First-principles data

| compound | symmetry | system | functional | remark | result |
|---|---|---|---|---|---|
| clean CaO(100) surface | - | reaction Ca* + WCl6(g) → [1 W in Ca's place, with 4 Cl adsorbed]* + CaCl2(g) at a top Ca atom (originally bonded to 5 O), 1.37 nm² surface cell | rev-vdW-DF2//r2SCAN+rVV10 | not checked against measurements | reaction energy ΔE of the surface conversion -4.92 eV |
| the reaction SiH(CH3)3* → Si(CH3)3* + H* on Mo(110) precovered with 10.7 O per nm² | - | 1.12 nm² cell | harmonic transition-state theory on RPBE//rev-vdW-DF2 | the layer has a lower arrangement that the search missed; the barrier may be too high, as the path starts above the reactants' lowest state; the saddle has no imaginary mode on a rigid slab; may be too fast, as any rise to the separated fragments isn't counted | decadic logarithm of the forward rate coefficient in s⁻¹ at 200 °C -1.4; decadic logarithm of the forward rate coefficient in s⁻¹ at 300 °C 0.9; decadic logarithm of the forward rate coefficient in s⁻¹ at 400 °C 2.6 |
| penetration of atomic nitrogen into the silicon-terminated (10-12) surface of NbSi2 | - | 1.0 nitrogen atoms nm⁻², surface to subsurface (depth ≤ 2.15 Å), most stable site in each region | r2SCAN+rVV10 on rescaled rev-vdW-DF2 geometries | not checked against measurements | overall energy barrier without zero-point correction 2.00 eV |
| cyclo[CH(SiI3)CHCHCHCH]* → Cp(ads) + SiI3* on the Si-terminated (110) surface of Mo5Si3 | - | - | RPBE//rev-vdW-DF2 | not checked against measurements | ΔE_rxn (species adsorbed separately) 0.08 eV |
| clean InAs(110) surface | - | etch step *InBr2 + Br2(g) → *InBr2-Br + Br (on 1 As), where Br is shared with In (Br2 splitting its Br-Br bond; once the site has reacted with 2 Br2), 1.57 nm² surface cell | RPBE//r2SCAN+rVV10 | not checked against measurements | energy of reaction, separated reactants to product -2.05 eV |
| ferroelectric LiTaO3 | R3c | Au on Ta's site | hybrid DFT (HSE06) | spin-orbit coupling matters here, and is left out; less sure for a partly filled d or f shell; a charge may not be stable; the carriers may be the host's own; the host's gap is unsure | ε(3+/4+) − Ev 0.50 eV; Ec − ε(3+/4+) 4.93 eV; ε(2+/3+) − Ev 0.65 eV; Ec − ε(2+/3+) 4.78 eV; ε(+/2+) − Ev 0.87 eV; Ec − ε(+/2+) 4.56 eV |
| aqueous cleavage of the Ta-O bond of TaO(OH)2-OTaO(OH)2 (a cluster model of Ta2O5) by oxalic acid | - | 3 extra explicit H2O, [etchant] = 1 M, incoming ligand coordinates to the metal first | B3LYP-D4/C-PCM | this method missed its lab check; the metal has fewer neighbors than in many solids, so may react far more easily than its film; the metal may hold too few waters; ωB97M-V's barriers on metals are below measured ones; forms with a further bridge, which can be much lower, were left out | free energy rise between the two structures that determine the ωB97M-V barrier (25 °C) 63.8 kJ mol⁻¹ |
| ordered Hf0.5Zr0.5O2 | Pc, no. 7 | Ta_Hf–Y_Hf center, polar orthorhombic phase, alternating Hf/Zr (001) layers, charge state +1, S = 1/2, approximately C1 symmetry | r2SCAN on HSE06 geometries | a lower, rearranged state exists | total net spin on hafnium atoms -0.03 electrons; total net spin on oxygen atoms 1.04 electrons; total net spin on tantalum atoms 0.00 electrons; total net spin on yttrium atoms 0.00 electrons; total net spin on zirconium atoms -0.02 electrons |
| polar orthorhombic hafnia | Pca21, no. 29 | Ta_Hf–H_i center, charge -1, spin 1/2, about C1 symmetry, nucleus: O with 1 Ta at 2.13 Å and 3 Hf at 2.19 to 2.25 Å, 2.13 Å from the atom with the most spin | PBEsol on HSE06 geometries | the electron may be partly the host's own | ¹⁷O Fermi contact term 0.99 MHz; ¹⁷O anisotropic HFCC A_aniso (A∥ = A_iso + 2A_aniso) -4.24 MHz; ¹⁷O quadrupole coupling constant 1.67 MHz; net spin within the atom's Voronoi cell 0.038 electrons |
| amorphous Si52N56H16 (a model of Si-rich SiN:H at 13 at.% H concentration) | - | reaction Si-N + HCl → Si-Cl + H-N of one molecule with one Si-N bond, attack on Si bonded to 4 N, cleaving one typical 1.71 Å bond to N that links 3 Si, at 105° and 117° to that bond | PBE0-D3(BJ) on r2SCAN+rVV10 geometries | not checked against measurements; the glass is a bond-switching model | energy of the pre-reaction complex relative to the gas-phase molecule and the bare glass -0.21 eV |
| amorphous InGaZnO_x (In/Ga/Zn molar ratio 1/4/1) | - | In atom (bonded to 5 O; to 6 O without the defect; 2.60 Å from the defect) at an O vacancy (charge +2; the missing O was bonded to 1 In, 1 Ga and 1 Zn; nearest metals Ga at 2.4 Å, Zn at 2.6 Å, In at 2.6 Å, Ga at 2.8 Å and Ga at 2.9 Å) | DFT (r2SCAN) | such values missed their lab check, which had only other elements; a learned potential made the glass; the sign means little, as η is near 1 | C_Q (e²qQ/h) of ¹¹⁵In -193 MHz; quadrupolar asymmetry 0.93 |
| Cl interstitial in amorphous In-Ga-Zn-O (In:Ga:Zn = 1:1:2) | - | site-averaged value | HISS + transition-state theory with r2SCAN prefactors | a learned potential made the glass; not checked against measurements; a lower hop is often missed; one hop doesn't show how mobile it is | log10 of the lowest-barrier hop rate per second, charge -1, Cl moving to another site, at 100 °C -8.7; log10 of the lowest-barrier hop rate per second, charge -1, Cl moving to another site, at 250 °C -2.5; log10 of the lowest-barrier hop rate per second, charge -1, Cl moving to another site, at 400 °C 1.0 |
| oxygen-vacancy–sulfur complex near the interface of Al2O3-capped GaN(0001) | - | interface 1 between GaN (Ga face, (0001)) and amorphous Al2O3, 0.8 Å into the Al2O3 | HISS | one site in one model; shallow levels aren't counted; includes a wider rearrangement of the stack | q(EF = E_VBM), GaN 2 e; stable charge q at the GaN conduction-band edge Fermi level position 0.00 e |
| gas-phase ligand exchange Ta((CH3)3CN)(N(CH3)2)3 + BH3 → TaH((CH3)3CN)(N(CH3)2)2 + BH2N(CH3)2 | - | - | ωB97X-D3(BJ) | - | d(Ta-N) for the reacting bond of reactant 1 2.00 Å; first-reactant Mayer bond order for the Ta–N bond that undergoes reaction 1.06; Hirshfeld charge of Ta in the first reactant 0.67 e; r(B-H) for the reacting bond of reactant 2 1.20 Å; Mayer bond order of the reacting B-H bond in the second reactant 0.98; B Hirshfeld charge (reactant 2) 0.18 e |
| α-cristobalite SiO2(101) surface with 4.9 single silanol groups per nm² | - | C atom (in C9H17N2O3Ti; bonded to H, 2 C and Ti) of the adsorbed product of the step O-Ti(C5H5)(NMe2)2* + O3 → O-Ti(NMe2)2(C5H5O3)* (earlier: TiCp(NMe2)3 binds at O-H and loses NMe2 as HNMe2), θ = 0.61 nm⁻² | HSE06 ΔSCF on r2SCAN+rVV10 geometries | not checked against measurements; the product may have lower forms | core-level C 1s binding-energy shift (relative to C bonded to H, 2 C and Ti in gaseous TiCp(NMe2)3) -0.31 eV |
| wurtzite GaN | P63mc | Re on Ga's site, charge +1, spin 1/2, about Cs symmetry, nucleus: Ga with 4 N at 1.92 to 2.00 Å, 3.1 Å from the atom with the most spin, mean of 4 alike | hybrid DFT (HSE06) | the isotropic part lacks core polarization | principal value of A(⁶⁹Ga) closest to zero 76.3 MHz; ⁶⁹Ga A-tensor eigenvalue of intermediate magnitude 76.8 MHz; gallium-69 hyperfine parameter along the principal axis of strongest coupling 92.5 MHz |